DFT results

[HSE06] LiWF5 (C2/c): calculated minimum vertical gap between the valence and conduction bands = 2.54 eV
[HSE06] TaURb2S6 (R-3m): calculated minimum vertical gap between the valence and conduction bands = 0.79 eV
[HSE06] WCs2SCl5 (I4mm): calculated minimum vertical gap between the valence and conduction bands = 2.04 eV
[HSE06] TiCoCuS4 (Imma): calculated minimum vertical gap between the valence and conduction bands = 0.14 eV, calculated Eg (with SOC) = 0.14 eV, calculated SOC-corrected minimum direct gap = 0.14 eV
[HSE06] IrCs2Cl4F2 (C2/m): calculated minimum vertical gap between the valence and conduction bands = 1.76 eV
[HSE06] AlAg3Se3 (P21/c): calculated minimum vertical gap between the valence and conduction bands = 1.96 eV, calculated Eg (with SOC) = 1.74 eV
[r2SCAN+U] BaFeSe2O8 (P-1): calculated minimum vertical gap between the valence and conduction bands = 2.25 eV
[HSE06] NbSr3O6 (P21/c): calculated minimum vertical gap between the valence and conduction bands = 0.36 eV
[HSE06] CoThSb (F-43m): calculated minimum vertical gap between the valence and conduction bands = 1.80 eV, calculated Eg (with SOC) = 1.05 eV, calculated SOC-corrected minimum direct gap = 1.47 eV
[HSE06] K3Sm3NpS8 (R-3m) (remark: 4f levels left out): calculated minimum vertical gap between the valence and conduction bands = 3.06 eV
[HSE06] Pd4SrP6 (C2/c): calculated minimum vertical gap between the valence and conduction bands = 0.49 eV, calculated Eg (with SOC) = 0.34 eV, calculated SOC-corrected minimum direct gap = 0.48 eV
[HSE06] RuBaO4Cl (P-1): calculated minimum vertical gap between the valence and conduction bands = 1.62 eV